First-principles data

At the PBEsol level, a (010) film of FeSr2BaO5 (≈12-Å-thick layer, indices in the ordered crystal's lattice basis) (remark: doubtful) shows a vacuum work function of 3.56 eV.
At the r2SCAN level, the tetragonal GaRh2CaGe(1 0 0) surface [#129] (t_film = 8.3 Å) shows a vacuum work function of 3.95 eV.
According to HSE06, the rhombohedral SnZnIrSr(11-20) surface [#160] (t_film = 6.6 Å) has a vacuum work function of 3.30 eV.
According to PBEsol, the (100) surface of TaMoO4 [Cmmm] (10.4 Å film) has a vacuum work function of 4.18 eV.
According to LDA, a (110) film of ZnCu2Au (film thickness ca. 9 Å, Miller indices {101} in the underlying tetragonal lattice, Hg substitution at the outermost Au positions) (remark: doubtful) has a vacuum work function of 4.95 eV.
According to r2SCAN, Sn substituting for Nb in a sheet of PdNb2Te6 (1 in 6) (remark: doubtful) has a vacuum work function of 4.88 eV.
At the LDA level, the (11-20) surface of Ni3CuAl3 [R3m] (4.0 Å film) shows a vacuum work function of 4.34 eV.
At the optB88-vdW level, the (100) surface of TiAl3N4 [I4/mmm] (4.1 Å film) shows a vacuum work function of 2.47 eV.
At the HSE06 level, the tetragonal NiRu4Y5(1 0 1) surface [#123] (t_film = 13.2 Å) shows a vacuum work function of 3.13 eV.
According to r2SCAN, the tetragonal ScY2Mg3(1 1 0) surface [#123] (t_film = 10.4 Å) has a vacuum work function of 3.68 eV.
According to r2SCAN, the (100) surface of Ti2Co2Pd [P4/mbm] (10.1 Å film) has a vacuum work function of 3.96 eV.
At the PBEsol level, the (100) surface of UBC [Cmcm] (3.6 Å film) shows a vacuum work function of 3.17 eV.
At the r2SCAN level, the orthorhombic Al5Zn2Ba(1 0 0) surface [#71] (t_film = 8.5 Å) shows a vacuum work function of 3.71 eV.
At the r2SCAN level, the tetragonal Ni5Pt(1 1 0) surface [#123] (t_film = 10.9 Å) shows a vacuum work function of 5.04 eV.
At the PBEsol level, the tetragonal ZrScP2(1 1 0) surface [#123] (t_film = 10.5 Å) (remark: doubtful) shows a vacuum work function of 3.78 eV.
At the LDA level, the trigonal RuNb2(10-10) surface [#164] (t_film = 11.7 Å) shows a vacuum work function of 4.18 eV.
At the PBEsol level, the rhombohedral Cu2Ni3Ru2(11-20) surface [#160] (t_film = 3.9 Å) shows a vacuum work function of 4.49 eV.
At the r2SCAN level, the monoclinic Mo5V2(0 0 1) surface [#12] (t_film = 13.6 Å) shows a vacuum work function of 3.71 eV.
At the r2SCAN+SOC level, the orthorhombic Zr3Mg(1 0 0) surface [#59] (t_film = 10.3 Å) shows a vacuum work function of 4.08 eV.
According to r2SCAN, the orthorhombic AlCa2Si(0 1 0) surface [#38] (t_film = 11.1 Å) (remark: doubtful: the smearing may have much effect on the result) has a vacuum work function of 3.38 eV.
At the r2SCAN+D3(BJ)-ATM+SOC level, the monoclinic Sc5AsSe5(1 0 0) surface [#12] (t_film = 11.4 Å) shows a vacuum work function of 3.67 eV.
According to HSE06, the monoclinic Sn2Au3Pd2(1 0 0) surface [#12] (t_film = 9.2 Å) has a vacuum work function of 4.60 eV.
According to PBEsol, a (001) film of ZnZr2C (around 9 Å in thickness, indices relative to the ordered structure's axes, outermost Zn exchanged for Cd) has a vacuum work function of 3.99 eV.
At the r2SCAN level, the (010) surface of FeCo2B [Pnma] (9.8 Å film) shows a vacuum work function of 4.03 eV.
At the HSE06 level, the tetragonal AlTi3(1 0 0) surface [#139] (t_film = 5.9 Å) shows a vacuum work function of 3.77 eV.
At the PBEsol level, the rhombohedral Pd2Te3(10-11) surface [#167] (t_film = 11.5 Å) shows a vacuum work function of 4.97 eV.
According to PBEsol, the tetragonal ZnSrBa2(1 1 0) surface [#99] (t_film = 11.4 Å) has a vacuum work function of 2.49 eV.
At the r2SCAN level, a sheet of monoclinic SnTaSe4 [#12] (number of layers: 1) (remark: doubtful) shows a vacuum work function of 5.33 eV.
According to LDA, the trigonal SnGa2Mn2(0001) surface [#164] (t_film = 14.9 Å) has a vacuum work function of 4.78 eV.
At the HSE06 level, the rhombohedral Nb3Ta4(0001) surface [#166] (t_film = 6.6 Å) shows a vacuum work function of 3.74 eV.
At the r2SCAN level, a (001) film of SrBa3 (roughly 14 Å in thickness, a {110} face of the cubic parent, outermost barium substituted with calcium) shows a vacuum work function of 2.53 eV.
At the PBEsol level, the monoclinic Pd8Fe2Sb(0 0 1) surface [#12] (t_film = 11.8 Å) shows a vacuum work function of 4.61 eV.